crystal; system; method; remark; result
the reaction Ru(EtCp)2* → Ru(EtCp)* + (EtCp)* on Ru(10-15) precovered with 1.2 (EtCp) per nm²; 1.69 nm² cell; harmonic transition-state theory on RPBE//rev-vdW-DF2; "an adsorbate's ring lies on the surface, and has nearly left its metal; an adsorbed state may be short-lived; the barrier may be far too high, as the path may not begin at the reactant's lowest pose; may be too fast, as any rise to the separated fragments isn't counted; the reactant is unbound in this method, so this means little"; "log10 of the forward rate constant in s⁻¹ at 200 °C 9.1; log10 of the forward rate constant in s⁻¹ at 300 °C 9.7; log10 of the forward rate constant in s⁻¹ at 400 °C 10.2"
scission of surface-bound Rh(CH2CHCH2)(CO)2 into surface-bound Rh(CO)2 and CH2CHCH2 on Rh(100); -; harmonic transition-state theory on RPBE//rev-vdW-DF2; it probably has a faster way to split; "log10 of the forward rate constant in s⁻¹ at 200 °C 12.6; log10 of the forward rate constant in s⁻¹ at 300 °C 12.8; log10 of the forward rate constant in s⁻¹ at 400 °C 13.0; log10 of the reverse rate constant in s⁻¹ at 300 °C, per site at unit coverages 7.8; log10 of the reaction probability per gas-surface collision at 300 °C 0.0"
formation of COOH* and H* from HCOOH* on the Mo(110) slab with EtCp preadsorbed at a surface density of 2.3 nm⁻²; 1.75 nm² surface supercell; harmonic transition-state theory on RPBE//rev-vdW-DF2; the barrier may be far too high, as the path may not begin at the reactant's lowest pose; "log10 of the forward rate constant in s⁻¹ at 200 °C 7.3; log10 of the forward rate constant in s⁻¹ at 300 °C 8.4; log10 of the forward rate constant in s⁻¹ at 400 °C 9.1; log10 of the reverse rate constant in s⁻¹ at 300 °C, per site at unit coverages 7.9"
reaction NiCp(NO)* → Ni(Cp)* + NO* on Ni/Si-terminated NiSi(111) precovered with 5.2 CH3 per nm²; 1.16 nm² surface supercell; harmonic transition-state theory on rev-vdW-DF2; "this method missed its lab check on clean surfaces' barriers; the layer rearranges into a higher form than its reference, and a lower one may exist; an adsorbed state may be short-lived; may be too fast, as any rise to the separated fragments isn't counted"; "log10 of the forward rate constant in s⁻¹ at 200 °C 8.5; log10 of the forward rate constant in s⁻¹ at 300 °C 9.2; log10 of the forward rate constant in s⁻¹ at 400 °C 9.7"
surface reaction Ir(acac)3(ads) → Ir(acac)2(ads) + acac(ads) on Ir(111) at an initial Zn coverage of 15.5 nm⁻²; 1.61 nm² cell, acac: acetylacetonate; harmonic transition-state theory on rev-vdW-DF2; "this method missed its lab check on clean surfaces' barriers; may be too fast, as any rise to the separated fragments isn't counted"; "log10 of the forward rate constant in s⁻¹ at 200 °C -9.2; log10 of the forward rate constant in s⁻¹ at 300 °C -5.5; log10 of the forward rate constant in s⁻¹ at 400 °C -3.0; log10 of the reaction probability per gas-surface collision at 300 °C -20.0"
dissociation of adsorbed CH3CH2CHC into adsorbed CH3CHCHC and H on the Al/Ru-terminated RuAl(110) surface; -; harmonic transition-state theory on rev-vdW-DF2; this method missed its lab check on barriers; "log10 of the forward rate constant in s⁻¹ at 200 °C 6.8; log10 of the forward rate constant in s⁻¹ at 300 °C 7.7; log10 of the forward rate constant in s⁻¹ at 400 °C 8.4; log10 of the reverse rate constant in s⁻¹ at 300 °C, per site at unit coverages 4.4"
reaction cyclo[CH(SiH2)CHCHCHCH]* → (Cp)* + SiH2* on Co/Si-terminated CoSi2(110); -; harmonic transition-state theory on r²SCAN+rVV10//rev-vdW-DF2; the same calculation in rev-vdW-DF2 missed its lab check on barriers; "log10 of the forward rate constant in s⁻¹ at 200 °C 6.5; log10 of the forward rate constant in s⁻¹ at 300 °C 7.8; log10 of the forward rate constant in s⁻¹ at 400 °C 8.7; log10 of the reverse rate constant in s⁻¹ at 300 °C, per site at unit coverages 6.8"
reaction C2H2* → 2 CH* on Al/Cu-terminated θ-CuAl2(101); -; harmonic transition-state theory on RPBE//rev-vdW-DF2; the saddle has no imaginary mode on a rigid slab; "log10 of the forward rate constant in s⁻¹ at 200 °C -4.8; log10 of the forward rate constant in s⁻¹ at 300 °C -1.7; log10 of the forward rate constant in s⁻¹ at 400 °C 0.6; log10 of the reverse rate constant in s⁻¹ at 300 °C, per site at unit coverages 6.7; log10 of the reaction probability per gas-surface collision at 300 °C -6.4"
reaction Ni(dmap)2* → Ni(CH3N(CH3)CH2C(CH3)O)(dmap)* + H* on Al/Ni-terminated NiAl(110) precovered with 2.4 CH3 per nm²; 1.64 nm² cell, dmap: 1-dimethylamino-2-propoxide; harmonic transition-state theory on optB88-vdW//rev-vdW-DF2; "the same calculation in rev-vdW-DF2 missed its lab check on clean surfaces' barriers; may be too fast, as any rise to the separated fragments isn't counted"; "log10 of the forward rate constant in s⁻¹ at 200 °C -0.6; log10 of the forward rate constant in s⁻¹ at 300 °C 1.8; log10 of the forward rate constant in s⁻¹ at 400 °C 3.5"
reaction HfHCpCl* → HfHCl* + (Cp)* on Hf/N-terminated HfN(100); -; harmonic transition-state theory on rev-vdW-DF2; "this method missed its lab check on barriers; close to its periodic image, so may depend on the cell's size; a much lower path may exist; DFT didn't follow the whole path"; "log10 of the forward rate constant in s⁻¹ at 200 °C -3.0; log10 of the forward rate constant in s⁻¹ at 300 °C -0.2; log10 of the forward rate constant in s⁻¹ at 400 °C 1.8; log10 of the reverse rate constant in s⁻¹ at 300 °C, per site at unit coverages 6.5"
reaction Pt(CH3)3(Cp)* → Pt(CH3)3* + (Cp)* on Si-terminated PtSi(011) (axes b < a < c) precovered with 3.8 N(CH3)2 per nm²; 1.58 nm² surface supercell; harmonic transition-state theory on r²SCAN+rVV10//rev-vdW-DF2; "the same calculation in rev-vdW-DF2 missed its lab check on clean surfaces' barriers; DFT didn't follow the whole path; may be too fast, as any rise to the separated fragments isn't counted"; "log10 of the forward rate constant in s⁻¹ at 200 °C 2.2; log10 of the forward rate constant in s⁻¹ at 300 °C 3.9; log10 of the forward rate constant in s⁻¹ at 400 °C 5.1; log10 of the reactive sticking probability at 300 °C, assuming no blocking by the layer -9.4"
reaction Al(dmap)(CH3)* → Al(CH3)* + dmap* on Al/Cu-terminated η2-CuAl(001) (axes b < c < a); dmap: 1-dimethylamino-2-propoxide; harmonic transition-state theory on rev-vdW-DF2; "this method missed its lab check on barriers; DFT didn't follow the whole path"; "log10 of the forward rate constant in s⁻¹ at 200 °C 4.0; log10 of the forward rate constant in s⁻¹ at 300 °C 5.7; log10 of the forward rate constant in s⁻¹ at 400 °C 6.8; log10 of the reverse rate constant in s⁻¹ at 300 °C, per site at unit coverages 7.6"
dissociation of adsorbed H2 into 2 adsorbed H on Al-terminated Al3Ta(110) precovered with I at 2.9 atoms/nm²; 1.4 nm² surface supercell; harmonic transition-state theory on rev-vdW-DF2; "this method missed its lab check on clean surfaces' barriers; the saddle is mainly another motion than the bond's breaking"; "log10 of the forward rate constant in s⁻¹ at 200 °C 3.1; log10 of the forward rate constant in s⁻¹ at 300 °C 4.4; log10 of the forward rate constant in s⁻¹ at 400 °C 5.3; log10 of the reverse rate constant in s⁻¹ at 300 °C, per site at unit coverages 1.3; log10 of the reactive sticking probability at 300 °C, assuming no blocking by the layer -7.3"
Ta(CH3O)5(NH3)* → Ta(CH3O)5* + NH3* on TaN(10-11) (ε phase, N-term.); -; harmonic transition-state theory on rev-vdW-DF2; this method missed its lab check on barriers; "log10 of the forward rate constant in s⁻¹ at 200 °C 12.2; log10 of the forward rate constant in s⁻¹ at 300 °C 12.6; log10 of the forward rate constant in s⁻¹ at 400 °C 12.8; log10 of the reverse rate constant in s⁻¹ at 300 °C, per site at unit coverages -0.2"